r2SCAN+rVV10 run on benzene adsorbed on Si(111), with one H on each top Si atom, associative (non-dissociative) adsorption at 0.87 nm⁻² finished: net Bader charge on the adsorbate = 0.01 e, vacuum level shift on adsorption = -0.07 eV
DFT (r2SCAN) run on IrAl (Pm-3m), interstitial Br, most stable site, Br next to 2 Al and 4 Ir (remark: the real crystal is probably full of vacancies, unlike this ideal one) finished: shortest Br-Al distance = 2.16 Å, shortest Br-Ir distance = 2.30 Å, distance of Br from the nearest ideal Al site = 1.59 Å
DFT (r2SCAN) run on gallium zinc oxide (amorphous, 2 Ga per 1 Zn), O atom (bonded to 1 Ga and 2 Zn at 1.80 to 1.96 Å), undefected host, quenched structure no. 5 (remark: such values missed their lab check; a learned potential made the glass) finished: quadrupole coupling C_Q of ¹⁷O = 4.86 MHz, field-gradient asymmetry η = 0.22
DD-r2SCAN run on low quartz (silica), sulfur–hydrogen defect pair (S_O–H_i), most favourable atomic arrangement for each defect charge (remark: not checked against measurements) finished: relaxation volume (charge -1, Fermi level at the valence band top) = 38.2 Å³, relaxation volume (charge -1, Fermi level at the conduction band bottom) = 17.5 Å³, slope of the formation energy with tensile biaxial strain in the (001) plane (charge -1, Fermi level at the valence band top) = -161 meV/%, slope of the formation energy with tensile strain under uniaxial stress along [100] (charge -1, Fermi level at the valence band top, minimum over orientations) = -84 meV/%, slope of the formation energy with tensile strain under uniaxial stress along [100] (charge -1, Fermi level at the valence band top, maximum over orientations) = -39 meV/%